First-principles data

Task: estimate the r2SCAN meta-GGA result for gallium in place of an tantalum atom in amorphous Ir45Ta55 (averaged over the different sites) (remark: this method missed its lab check; a learned potential made the glass; some hops end in hardly any well; only 2 sites gave a value; sites were chosen for an easy hop of the host's atom).
Answer: E_a(vacancy hop) − E_a(Ta self-hop), from barrier difference minus vacancy binding -0.11 eV

Task: estimate the RPBE on r2SCAN geometries result for bismuth in place of an tantalum atom in amorphous Ru50Ta50 (averaged over the different sites) (remark: the same calculation in r2SCAN missed its lab check; a learned potential made the glass; only 2 sites gave a value; sites were chosen for an easy hop of the host's atom).
Answer: E_a(vacancy hop) − E_a(Ta self-hop), from barrier difference minus vacancy binding -0.99 eV

Q: What does r2SCAN meta-GGA give for antimony in place of an tantalum atom in amorphous Ru37Ta37N26 (averaged over the different sites) (remark: not checked against measurements; a learned potential made the glass; some hops differ from the host atom's; some hops end in hardly any well; only 2 sites gave a value; sites were chosen for an easy hop of the host's atom)?
A: The E_a(vacancy hop) − E_a(Ta self-hop), from barrier difference minus vacancy binding is -1.10 eV.